- a-SiO2 surface at a coverage of 4.1 OH/nm², band of the antisymmetric Si-O stretch of O bonded to two Si (one mode per cell) at the reacting site before the step O-H* + O-SiH3* → (O)2SiH2* + H2 (earlier: SiH3(NiPr2) binds at O-H and loses NiPr2 as HNiPr2), slab model with a cell area of 1.5 nm²: DFT (PBEsol) (remark: one small patch, and a learned potential made the glass) mean bond distance of the stretching bonds 1.652 Å